Q: What does MACE-MPA-0 (machine-learned potential) give for Y2AuZn [Pm] (remark: doubtful)?
A: The shear modulus (Hill average) is 16.99 GPa, the Young's modulus (Hill average) is 46.61 GPa, the Poisson's ratio (Hill average) is 0.372, the longitudinal speed of sound in a polycrystal is 3.314 km/s, the transverse speed of sound in a polycrystal is 1.496 km/s and the elastic Debye temperature is 173.9 K.

Task: estimate the PET-OMat-S (machine-learned potential) result for TaIrGe [F-43m].
Answer: lowest optical phonon at the zone centre (negative if imaginary) 177.8 cm⁻¹